DFT results

## interstitial-type H defect near the interface of an orthorhombic Hf0.5Zr0.5O2(100) layer on non-crystalline SiO2, 0.9 Å inside a-SiO2 from interface 1, coordinated by 1 O (q = +1) or 1 Si (q = -1)
r2SCAN meta-GGA results
remark: one site in one model; the same calculation in HSE06 missed its lab check
Et − EV (+1/-1, o-Hf0.5Zr0.5O2): 3.18 eV